Computed values

Compound & Space group & Case & Functional & Remark & Result \\
\hline
ZnAgPdBa(11-20) & R3m & 6.7-Å-thick slab & HSE06 & - & DOS within ~0.2 eV of EF 0.315 states/eV per atom \\
Y5SiSe4(100) & I4/m & 9.0-Å-thick slab & PBEsol & - & DOS within ~0.2 eV of EF 0.441 states/eV per atom \\
GaTi3(111) & Pm-3m & 13.7-Å-thick slab & r2SCAN & - & DOS within ~0.2 eV of EF 1.198 states/eV per atom \\
Cu2CoSc3(110) & P4/mmm & 8.9-Å-thick slab & PBEsol & - & DOS within ~0.2 eV of EF 0.778 states/eV per atom; largest local spin magnetic moment μ_spin 0.000 Bohr magnetons \\
La6CO5(010) & C2/m & 10.9-Å-thick slab & WC & - & DOS within ~0.2 eV of EF 0.641 states/eV per atom \\
Cd2SeTe & P4/nmm & (100) surface, 6.2 Å film & r2SCAN & - & DOS within ~0.2 eV of EF 0.292 states/eV per atom \\
Ir2TaTi(110) & P4/mmm & 6.1-Å-thick slab & HSE06 & - & DOS within ~0.2 eV of EF 0.640 states/eV per atom \\
SnAuNiSb & - & (11-20)-oriented slab, ~10 Å thick, indexed on the ordered crystal's axes, outermost Sn replaced by Ge & HSEsol & - & DOS within ~0.2 eV of EF 0.403 states/eV per atom \\
CrTi2CN2(010) & Immm & 8.3-Å-thick slab & HISS & - & DOS within ~0.2 eV of EF 0.116 states/eV per atom; spin polarisation near the Fermi level -18.33 %; largest local spin magnetic moment μ_spin 3.046 Bohr magnetons \\
Co2HfB2(100) & I4/mmm & 5.1-Å-thick slab & mBEEF & - & DOS within ~0.2 eV of EF 0.593 states/eV per atom \\
NdP5(001) & P21/m & 10.4-Å-thick slab & N12 & doubtful: the result may owe much to the strain of another method's geometry & DOS within ~0.2 eV of EF 0.457 states/eV per atom \\
NiRh(100) & I41/amd & 5.4-Å-thick slab & PBEsol & - & DOS within ~0.2 eV of EF 1.849 states/eV per atom; spin polarisation near the Fermi level 4.15 %; largest local spin magnetic moment μ_spin 0.574 Bohr magnetons \\